[GGA-PBEsol] beta-MoSi2, oxygen at the silicon position, site fraction 1/18: energy of substitution = 1.32 eV
[DFT-LDA] Sn4GeSi9 (Cm), neutral Sn vacancy (site 1 of 4), 42-atom cell, from the pure elements (remark: doubtful: it includes the strain energy of another functional's geometry): defect formation enthalpy ΔH_f = -0.14 eV